Computed values

isolated V atom on substrate-free 1H-MoS2 single layer with a through-thickness S divacancy, one S atom missing from each face at the same lateral site, relaxed adsorption geometry by r²SCAN+rVV10 => electrons lost by V according to Bader charge analysis 0.93 e, Hirshfeld atomic spin moment, V 1.61 Bohr magnetons, total magnetic moment 1 Bohr magnetons, shortest V–Mo interatomic distance 2.51 Å, shortest V–S interatomic distance 2.75 Å